Simulation summary

Hf(NEtMe)4 adsorbed on amorphous InGaZnO4 with 6.9 OH per nm², coverage 0.43 per nm², intact by ωB97M-V//r2SCAN+rVV10 (remark: not checked against measurements; one small patch, and a learned potential made the glass; the surface is metastable, as it has a lower form; at best metastable, as a reacted form is lower in r2SCAN+rVV10) -> adsorption energy (negative if bound) -2.61 eV
alpha-quartz SiO2 (P3221), interstitial O, charge -1, spin 1/2, about C1 symmetry, nucleus: O with 2 Si at 1.70 to 1.82 Å, part of the defect and with the most spin by DD-PBE0 on HSE06 geometries -> isotropic ¹⁷O hyperfine coupling a -20.2 MHz, axial ¹⁷O hyperfine coupling b (A∥ = a + 2b) -95.9 MHz, net spin on the atom (in its Voronoi cell) 0.561 electrons